Simulation summary

crystal, symmetry, system, method, mean ε_trans [%]
WMoSSe3, "P3m1, no. 156", +0.8% uniaxial strain along [11-20], PBE+D3(BJ), -0.143
α-quartz SiO2, P3221, +2% uniaxial strain along [11-20], PBEsol, -0.177
HfSnS4, P-3m1, +0.8% uniaxial strain along [11-20], r2SCAN+D3(BJ), -0.176
CoRuAl2, "P4/mmm, no. 123", -3% uniaxial strain along [001], PBEsol, 0.950
BaAlBO3F2, P-62c, +0.75% uniaxial strain along [0001], r2SCAN, -0.123
rutile GeO2, -, +0.75% uniaxial strain along [001], PBEsol, -0.268
LiZnPO4, "I-4, no. 82", -1% uniaxial strain along [001], PBEsol, 0.442
WSTe, "P-6m2, no. 187", +1% uniaxial strain along [1-100], PBE+D3(BJ), -0.205